Ag2Al2Te3Se [#5] by r2SCAN+rVV10 → rms displacement of Te along the a axis at 298 K 0.131 angstrom, rms displacement of Te along the b axis at 298 K 0.122 angstrom, u_rms,∥c(Te, 298 K) 0.119 angstrom, rms displacement of Se along the a axis at 298 K 0.111 angstrom, rms displacement of Se along the b axis at 298 K 0.119 angstrom, u_rms,∥c(Se, 298 K) 0.124 angstrom
Sr2ZnRhO6 [#14] by DFT (r2SCAN) → rms displacement of Sr along the a axis at 298 K 0.090 angstrom, rms displacement of Sr along the b axis at 298 K 0.093 angstrom, u_rms,∥c(Sr, 298 K) 0.088 angstrom, rms displacement of Zn along the a axis at 298 K 0.076 angstrom, rms displacement of Zn along the b axis at 298 K 0.076 angstrom, u_rms,∥c(Zn, 298 K) 0.076 angstrom